Simulation summary

HfRe3S4Te4 in R3m, neutral Te-on-Re antisite, 24-atom cell
functional: optB88-vdW
density of states N(E) averaged over approximately E_F ± 0.4 eV: 0.471 states/eV per atom

LaRuNiGa2 in P4/nmm, neutral Ru-on-Ga antisite (5-fold site), 30-atom cell
functional: r2SCAN
density of states N(E) averaged over approximately E_F ± 0.4 eV: 0.693 states/eV per atom

La2AuGe in P4/mmm, neutral native Au interstitial, supercell size: 32 atoms
functional: r2SCAN
density of states N(E) averaged over approximately E_F ± 0.4 eV: 0.723 states/eV per atom

Hf4Co7Ge6 in Im-3m, Cd substituting for Ge, 1 in 12
functional: LDA
density of states N(E) averaged over approximately E_F ± 0.4 eV: 0.485 states/eV per atom

Ba2Ir2BGe2 in C2/m, neutral B vacancy, supercell size: 28 atoms
functional: r2SCAN+SOC
density of states N(E) averaged over approximately E_F ± 0.4 eV: 0.342 states/eV per atom

Cr3Si-type Mo3Pt, Ir-for-Pt substitution, 25% Ir-doped
functional: PBEsol
remark: doubtful
density of states N(E) averaged over approximately E_F ± 0.4 eV: 1.024 states/eV per atom

Hf5ZrCo2 in Cm
functional: PBEsol
density of states N(E) averaged over approximately E_F ± 0.4 eV: 1.144 states/eV per atom
energy of mixing ΔE_mix (reference states: Zr3Co and Hf3Co, both in space group Cmcm): 1.033 meV/atom

SrRuFeGe2 in I-4m2, neutral Fe vacancy, supercell size: 25 atoms
functional: PBEsol
density of states N(E) averaged over approximately E_F ± 0.4 eV: 0.713 states/eV per atom
spin polarisation near the Fermi level: -28.98 %
total spin magnetic moment of the cell: 6.201 μ_B
largest single-site spin moment (m_max): 1.731 μ_B

Ti in C2/m, substitutional Hf impurity (site 1 of 2), 1 in every 36 substituted
functional: LDA (VWN)
density of states N(E) averaged over approximately E_F ± 0.4 eV: 1.525 states/eV per atom

Ba2PdAu6Si in R-3m, neutral Ba vacancy, supercell size: 30 atoms
functional: HSE06
density of states N(E) averaged over approximately E_F ± 0.4 eV: 0.297 states/eV per atom

YScGa in P4/nmm, Zr-for-Y substitution, 1 in every 8 substituted
functional: HSE06
density of states N(E) averaged over approximately E_F ± 0.4 eV: 0.731 states/eV per atom

MgLaPt4Al2 in R-3m, Ga-for-Al substitution, 1 in every 8 substituted
functional: r2SCAN+SOC
density of states N(E) averaged over approximately E_F ± 0.4 eV: 0.359 states/eV per atom

V2Cl3Br3 in P-62m, Cd-for-vanadium substitution, 1 in every 6 substituted
functional: r2SCAN+D3(BJ)
density of states N(E) averaged over approximately E_F ± 0.4 eV: 0.456 states/eV per atom
spin polarisation near the Fermi level: 99.93 %
total spin magnetic moment of the cell: 8.999 μ_B
largest single-site spin moment (m_max): 1.954 μ_B

RuCo in R-3m, Ag-for-Ru substitution (next to 6 Co and 6 Ru), 25% Ag-doped
functional: r2SCAN
density of states N(E) averaged over approximately E_F ± 0.4 eV: 0.965 states/eV per atom
spin polarisation near the Fermi level: -29.22 %
total spin magnetic moment of the cell: 9.105 μ_B
largest single-site spin moment (m_max): 2.056 μ_B

LaHfCo10 in Pmmm, neutral Co vacancy (site 3 of 5), supercell size: 24 atoms
functional: SOGGA
density of states N(E) averaged over approximately E_F ± 0.4 eV: 1.347 states/eV per atom
spin polarisation near the Fermi level: -64.84 %
total spin magnetic moment of the cell: 25.09 μ_B
largest single-site spin moment (m_max): 1.538 μ_B

SrZn2 in P63/mmc, Al-for-Zn substitution (6-fold site), 1 in every 24 substituted
functional: HSE06
density of states N(E) averaged over approximately E_F ± 0.4 eV: 0.428 states/eV per atom

Sc2HfPd3Ge3 in Amm2, neutral Ge vacancy (next to 2 Hf, 3 Pd and 4 Sc), supercell size: 36 atoms
functional: HISS
density of states N(E) averaged over approximately E_F ± 0.4 eV: 0.364 states/eV per atom

TaNbWMo in F-43m, neutral W-on-Mo antisite, 32-atom cell
functional: OFR2
density of states N(E) averaged over approximately E_F ± 0.4 eV: 0.759 states/eV per atom

SrCaSi4 in I-4m2, Mg-for-Ca substitution, 1 in every 5 substituted
functional: OFR2
density of states N(E) averaged over approximately E_F ± 0.4 eV: 0.300 states/eV per atom

Ag3AsO4 in P-43n, Ti-for-As substitution, 1 in every 4 substituted
functional: LDA
density of states N(E) averaged over approximately E_F ± 0.4 eV: 0.406 states/eV per atom

Nb6InS8 in P3, neutral native S interstitial, supercell size: 30 atoms
functional: HSE06
remark: doubtful: the average over energy may be far from the value at the Fermi level itself, and can even change the other way
density of states N(E) averaged over approximately E_F ± 0.4 eV: 0.118 states/eV per atom

La2Rh3AuGa4 in P-4m2
functional: HSE12s
density of states N(E) averaged over approximately E_F ± 0.4 eV: 0.620 states/eV per atom

Au3In3Sn in R-3, Si substituting for Sn, 1 in 4
functional: r2SCAN
density of states N(E) averaged over approximately E_F ± 0.4 eV: 0.370 states/eV per atom

Hf2TiN in Immm
functional: mBEEF
density of states N(E) averaged over approximately E_F ± 0.4 eV: 0.604 states/eV per atom